DFT results

## tetragonal CsNa₂CuO₂ (#139)
DFT-PBEsol results
remark: doubtful
hole mass (harmonic mean over directions): 2.582 m_e

## orthorhombic Al₄AsSb₃ (#38)
DFT-PBEsol results
hole mass (harmonic mean over directions): 0.195 m_e
shear modulus (Hill average): 30.67 GPa
Young's modulus (Hill average): 78.05 GPa
Poisson's ratio (Hill average): 0.272
Vickers hardness (empirical estimate): 4.632 GPa

## orthorhombic Na₂GeCl₄ (#65)
DFT-PBEsol results
remark: doubtful
hole mass (harmonic mean over directions): 2.283 m_e

## cubic K₂SBr₆ (#225)
DFT-PBEsol results
remark: doubtful
hole mass (harmonic mean over directions): 0.925 m_e

## rhombohedral MgSiF₆ (#148)
AM05 results
remark: doubtful
hole mass (harmonic mean over directions): 7.699 m_e

## trigonal BaSr₂Sb₂ (#164)
DFT-PBEsol results
hole mass (harmonic mean over directions): 0.247 m_e
shear modulus (Hill average): 14.93 GPa
Young's modulus (Hill average): 38.29 GPa
elastic constant C11: 58.16 GPa
elastic constant C12: 23.44 GPa

## LiIn2SbTe2 (I-4m2)
DFT-r2SCAN results
hole mass (harmonic mean over directions): 0.233 m_e

## tetragonal GaAl₄N₂P₃ (#119)
HLE17 results
remark: doubtful
hole mass (harmonic mean over directions): 0.400 m_e